DFT results

PBEsol predicts that Ca2AlF8 [C2/m] has a lowest optical phonon at the zone centre (negative if imaginary) of 99.87 cm⁻¹.
HISS predicts that NbRu2Zn [Fm-3m] (pressurized to 10 GPa) (remark: without LO-TO splitting) has a highest zone-center phonon frequency of 232 cm⁻¹.
LDA predicts that O1-nickel dioxide (remark: doubtful: it relaxed to a cell whose proportions differ from the given one's by over 8%) has a lowest optical phonon at the zone centre (negative if imaginary) of 513.6 cm⁻¹.
r2SCAN-L predicts that TaNi2Cu [I4/mmm] has a volume of 12.6 Å³ per atom.
PBEsol predicts that SnSi5 [I-4m2] ([110] axis strained by +3.6%, remaining dimensions unchanged) has an energy relative to the unstrained cell of 11.60 meV/atom and a uniaxial stress, positive in tension of 4.616 GPa.
HSE06 predicts that BaAuAgGe2 [I-4m2] has a density of states within about 0.2 eV of the Fermi level of 0.316 states/eV per atom.
PBEsol predicts that CdPbAsSb [Cc] has a density of states within about 0.2 eV of the Fermi level of 0.105 states/eV per atom.
PBEsol predicts that PdCoO2 delafossite ((0001)-plane biaxial strain: +2.4%, cell clamped out of plane) has a density of states within about 0.2 eV of the Fermi level of 0.196 states/eV per atom, a mean Fermi velocity of 4.491 10⁵ m/s, an energy relative to the unstrained cell of 16.14 meV/atom and a mean in-plane stress, positive in tension of 10.08 GPa.
LDA gives Na2AlH5 [P4/mmm] a calculated band gap of 1.37 eV.
HSE06 gives Y2NS [P6_3/mmc] a calculated band gap of 0.00 eV.
PBEsol predicts that TiAuGa [F-43m] has a lowest optical phonon at the zone centre (negative if imaginary) of 182.1 cm⁻¹ and a birefringence (extraordinary less ordinary index) of 0.000.
optB88-vdW predicts that Ga3AsBi2 [I-4m2] (in the unit cell of Ga3AsSb2) has a density of states within about 0.2 eV of the Fermi level of 0.071 states/eV per atom.
PBEsol predicts that In3Al2P2As3 [Imm2] (strained +3% in shear between [100] and [001]) has a lowest optical phonon at the zone centre (negative if imaginary) of 44.27 cm⁻¹.
HSE12 gives Ti2ZnGa [I4/mmm] a density of states within about 0.2 eV of the Fermi level of 0.526 states/eV per atom and a mean Fermi velocity of 4.477 10⁵ m/s.
SevenNet-0 (machine-learned potential) predicts that ordered Ta0.5Nb0.5Au4 [Cmmm] (remark: doubtful: it relaxed to a cell whose proportions differ from the given one's by over 8%) has a formation energy of -0.09 eV per atom.
rSCAN gives Hf4SbC2As [P-6m2] a density of states within about 0.2 eV of the Fermi level of 0.477 states/eV per atom.
SCAN0 predicts that SrV2O6 [C2/m] has a calculated smallest direct gap of 5.513 eV.
MACE-MPA-0+D3(BJ) (machine-learned potential) gives Cd3Zn4Se7 [R3m] (remark: without LO-TO splitting) a highest zone-center phonon frequency of 230 cm⁻¹.
r2SCAN predicts that Fe (iron) [Fm-3m] (remark: doubtful) has a density of states within about 0.4 eV of the Fermi level of 1.613 states/eV per atom, a shear modulus (Hill average) of 183.5 GPa, a Young's modulus (Hill average) of 461.0 GPa, an elastic constant C11 of 457.9 GPa, an elastic constant C12 of 243.4 GPa and an elastic constant C44 of 263.0 GPa. When Fe (Im-3m) is measured, the Young's modulus is 211.4 GPa (293 K, soft iron). When Fe (α, Im-3m) is measured, the shear modulus is 80 GPa (298 K).
PBEsol+SOC predicts that Mg2Pd3Sn [P-3m1] has a formation energy of -0.71 eV per atom.
PBEsol gives Zn4SSe2Te [Cmmm] a calculated band gap of 0.00 eV.
PBEsol predicts that TaGaF6 [Fm-3m] has a mean electron effective mass of 3.28 electron masses.
DD-RSH-CAM predicts that Ag2InBiCl6 [R3] has a calculated smallest direct gap of 4.585 eV.
PBEsol gives SrAuAs [Cmcm] a density of 7.886 g/cm³, a mean distance to the nearest neighbour of 2.701 Å and a mean distance from As to its 2 nearest neighbours of 2.489 Å.